Computed values

With r2SCAN, we obtain for Cu2Ti3O8 [C2/m] a magnetic moment of 0.15 μB/atom. With PBEsol, we obtain for SrCuMg₂F₈ [Cmmm] a magnetic moment of 0.08 μB/atom. With MVS, we obtain for Fe₃Co₂Ni₅ [P3m1] a magnetic moment of 1.53 μB/atom. Calculations on Cr₂MnFeO₆ [C2/c] with r2SCAN yield a magnetic moment of 0.30 μB/atom. Calculations on D03 triiron silicide (ferromagnetic order) with MS1 yield a magnetic moment of 1.00 μB/atom. Experiment gives Fe3Si (DO3, Fm-3m) a saturation moment per atom of 1.2 μB (extrapolated to 0 K). With r2SCAN-L, we obtain for K₂BiRuO₆ [Fm3̄m] a magnetic moment of 0.10 μB/atom. Calculations on MnFe₈Pd₃ [Pmmm] with HSE06 yield a magnetic moment of 2.54 μB/atom. Calculations on Cr3FeCo4 [I4/mmm] (+1.5% biaxial strain in the (001) plane) with PBEsol (remark: doubtful) yield a magnetic moment of 0.00 μB/atom. With HSE06, we obtain for defect chalcopyrite manganese gallium selenide (-0.5% uniaxial deformation along [001]) a magnetic moment of 0.71 μB/atom. With PBEsol, we obtain for HfTiCoIn [P4mm] a magnetic moment of 0.07 μB/atom. Calculations on TaCo₇ [Fm3̄m] with HSE03 yield a magnetic moment of 1.46 μB/atom. Calculations on Be₅Fe [F4̄3m] (+3% uniaxial deformation along [001]) with LDA yield a magnetic moment of 0.20 μB/atom.